{"formula": "initially bare amorphous HfO₂, then with 2.5 HCl per nm² added", "case": "recoil ejection of Hf from the surface, out-of-plane outward kick to Hf, surface bonds 5 Hf-O and 2 Hf-Cl, 1.56 Å below the highest atom, 1.19 nm² cell, T 0 K", "xc": "r2SCAN", "remark": "not checked against measurements; a learned potential made the glass", "neutral Hf removal energy at frozen geometry [eV]": 23.51}